Calculated properties

compound	space group	case	method	remark	result
Sc3Ru2IrAl3	P-62m	(10-10) slab, thickness t = 11.7 Å	LDA	doubtful: it includes the strain energy of another functional's geometry	γ_surf 1.79 J/m2
VMo2CrN4	P3m1	neutral V-on-Mo antisite (site 1 of 2), 32-atom cell, from the pure elements	MACE-MPA-0 (machine-learned potential)	-	E_f -0.99 eV
Ba2NiF6	-	(0001)-oriented film, around 9 Å in thickness, indices relative to the ordered structure's axes, outermost Ba exchanged for Ca	rVV10	-	net magnetization 0.22 Bohr magnetons per atom
Ca6GeO8	Fm-3m	neutral point defect Li_i, periodic cell with 30 atoms	HSE06	-	largest host-atom relaxation distance 0.678 Å
Sn3Si5Ge8	R3m	As substituting for Ge (site 5 of 8), 1 in 24	r²SCAN+SOC	doubtful: it includes the strain energy of another functional's geometry	substitution energy E_sub 0.62 eV
PdNi2Al3	P4/mmm	(101) slab, thickness t = 11.1 Å	r²SCAN+rVV10	-	work function Φ 4.51 eV
Rh8Co	I4/mmm	-	HSE06	not the ground state; doubtful: it includes the strain energy of another functional's geometry	formation energy per atom -0.03 eV per atom
InGeS3	-	free-standing 2D crystal	HSE06	-	conduction band minimum below the vacuum level 4.28 eV